Pt5CdSi [P4/mmm, no. 123]; LDA+SOC; formation energy from the elements -0.38 eV atom⁻¹
Rb2LiCdF6 [Fm-3m, no. 225], +0.5% biaxial strain in the (001) plane; r²SCAN; volume per atom 14.9 Å³/atom
Pb2CdBr6 [P-31m, no. 162], -1.5% uniaxial strain along [11-20], other dimensions held; LDA; strain energy 0.996 meV/atom; σ (uniaxial, tension positive) -0.729 GPa
PtC2O4 [P21/c, no. 14]; r2SCAN+rVV10; a-axis length 4.800 Å; unit-cell edge length c 6.136 Å; crystal density 5.518 g/cm³; average nearest-neighbor distance 1.376 Å; lattice angle β of the conventional cell 123.9 deg